reaction Ru(cyclo[CH2CHCHCHCHCH])(C6H6)* → Ru(C6H6)* + cyclo[CH2CHCHCHCHCH]* on Ru/Si-terminated CsCl-type RuSi(110) by rev-vdW-DF2 => length of the breaking Ru-C bond in the transition state 3.52 Å, magnitude of the imaginary frequency at the transition state in the rigid-slab approximation 42 1/cm, net atomic Bader charges summed over the adsorbate in the transition state -0.60 e, zero-point energy correction to the forward activation energy -0.07 eV